pyrite-type RuS2 (space group Pa-3) by HSE06 with spin-orbit coupling where it matters, averaged at 300 K, over all directions → mean hole mass in HSE06 2.337 mₑ
Ga7Te10 (space group R32) by r2SCAN → static dielectric constant 11.4
β-Li2BeSiO4 by a photodiode's simulation (drift-diffusion, with HSE06's gap and AMSET on r²SCAN's bands) (remark: for evenly absorbed light, since the calculation absorbs none) → photodiode bandwidth 9.35 GHz, saturation current density 4640.0 A/cm²
CaZnTeSe (space group R3m) by r²SCAN+rVV10 → density 4.08 g/cm³, energy above competing phases 234 meV/atom, cohesive energy 3.48 eV/atom
Ag2InBSe4 (space group I-4) by Boltzmann equation in r²SCAN → share of the lattice thermal conductivity that is tunnelling between modes at 300 K by the Boltzmann equation in r2SCAN 25.94 %, ratio of the best direction's lattice thermal conductivity to the worst's at 300 K by the Boltzmann equation in r2SCAN 1.30, lattice thermal conductivity in its worst direction at 300 K by the Boltzmann equation in r2SCAN 0.45 W/(m K), mean width of the phonons, as a share of their frequency, at 300 K by the Boltzmann equation in r2SCAN 5.56 %, mean lattice thermal conductivity at 300 K by the Boltzmann equation in r2SCAN 0.53 W/(m K), mean lattice thermal conductivity in r2SCAN at 300 K in grains of 20 nm 0.432 W/(m K)
CaIn2P2 (space group P6_3/mmc) by G0W0@r²SCAN, with spin-orbit coupling where it matters, averaged at 300 K, over all directions → mean hole mass by G0W0 0.244 mₑ
Fe32O35 (space group P1) by r²SCAN+U → largest atomic moment 3.90 μB, magnetisation 0.00 T, lead of parallel spins over the best other order -61 meV per magnetic atom
Y3FeGe3 (space group C2/m) by r2SCAN → shear modulus 60 GPa, Young's modulus 145 GPa
Sr2RhGa (space group R3m) by r2SCAN → ratio of the second-greatest to the greatest of the three principal plasma energies 1, share of sunlight that a flat surface absorbs 41 %, transmittance of daylight through a film 10 nm thick 41 %, plasmonic quality −ε1/ε2 at 633 nm 0.36, reflectance at 633 nm 50 %, contrast of the reflectance between polarisations at 633 nm 33 points
AuSbS (space group Pca2_1) by r²SCAN+D4 → bulk modulus 35 GPa
TaO(PO4) (space group Pnma), (100) surface by r2SCAN → surface energy 1.00 J/m2
Ca2PbSi3O9 (space group P-1) by HSE06 → calculated band gap 5.78 eV
Ba5As3 (space group P63/mcm) by r2SCAN → calculated band gap 0.19 eV
Na2Ti6O13 (space group C2/m) by HSE06 → lattice thermal conductivity along a at 300 K by the Boltzmann equation in HSE06 1.33 W/(m K), lattice thermal conductivity along b at 300 K by the Boltzmann equation in HSE06 2.69 W/(m K), lattice thermal conductivity along c at 300 K by the Boltzmann equation in HSE06 2.42 W/(m K), free path beyond which half of the heat is carried at 300 K by the Boltzmann equation in HSE06 1.5 nm, mean lattice thermal conductivity with one isotope of each element at 300 K by the Boltzmann equation in HSE06 2.16 W/(m K), share of the heat-carrying phonons' scattering that is by four-phonon collisions at 300 K by the Boltzmann equation in HSE06 18.0 %
LaRhIn5(113) surface (space group P4/mmm) by r2SCAN → surface energy 0.94 J/m2
kesterite-type Cu2ZnSnS4(213) surface by r2SCAN (remark: may be polar) → surface energy 0.55 J/m2
PrAsSe (space group P4/nmm) by Meep, on r²SCAN+rVV10 → wire-grid extinction ratio at 248 nm 42.5 dB, wire-grid transmittance at 248 nm 40 %
La(CN2)Cl (space group P2_1/m) by r2SCAN → density 4.43 g/cm³, energy above competing phases -48 meV/atom, cohesive energy 5.95 eV/atom
V4AlC3 MAX phase by r2SCAN → volume 10.4 Å³/atom
FeVSbO6 (space group P4_2nm) by HSE06, on the structure from r²SCAN+U → electronic permittivity 5.46
NaPb4S5(105) surface (space group Immm) by r²SCAN+rVV10 → work function 4.89 eV
Zn3CoFe8O16 (space group R3m) by r²SCAN+U → formation energy -1.68 eV/atom
HfIrCu (space group Cmcm) by r2SCAN → net magnetic moment 0.00 μB/atom
NaLiZn3O4(001) surface (space group Cm) by r2SCAN → surface energy 0.85 J/m2
BaCa2P2 (space group P-3m1) by r²SCAN+rVV10 → shear modulus 25 GPa, Young's modulus 63 GPa
GaCrTeO6 (space group P4_2nm) by r²SCAN+DMFT at 600 K with no U on the anions, paramagnetic, at long wavelengths → long-wave refractive index by DMFT 2.23
PbSnSe2 (space group R-3m) by r²SCAN+rVV10 → volume 27.9 Å³/atom
Li7Mg2 (space group P-31m) by phonons alone in r²SCAN, at 300 K → mean free path of electrons at 300 K in r2SCAN, with any correction for spin-orbit coupling 11.5 nm, phonon-limited resistivity at 300 K 11.77 μΩ cm
La2Rh2Sn (space group C2/c) by r²SCAN, from the optical spectrum → plasma energy of the free electrons 2.53 eV
Ti6Ga2H (space group Fm-3m) by r2SCAN → volume 14.5 Å³/atom
CsAs3O8 (space group C2/c) by MPB, on r²SCAN with the gap of HSE06 → shortest wavelength at which a waveguide's dispersion is anomalous 620 nm
Ta4N5 (space group I4/m) by the Boltzmann equation for a metal (on r²SCAN's electron-phonon coupling, with PBEsol's spin-orbit correction) → mean free path of electrons at 300 K in r2SCAN, with any correction for spin-orbit coupling 3.0 nm, phonon-limited resistivity at 300 K in r2SCAN, with any correction for spin-orbit coupling 80.07 μΩ cm, resistivity at 300 K of a square wire 8 nm wide in r2SCAN, with any correction for spin-orbit coupling 54.4 μΩ cm, Drude lifetime of the electrons at 300 K in r2SCAN, with any correction for spin-orbit coupling 2.2 fs, ratio of the highest to the lowest resistivity by direction 2.43, phonon-limited resistivity at 300 K along the best direction 48.69 μΩ cm